Calculated properties

Formula  Symmetry  Functional  Volume [Å³/atom]
TiMo₂NbS₈  #156  GFN1-xTB (tight binding)  17.2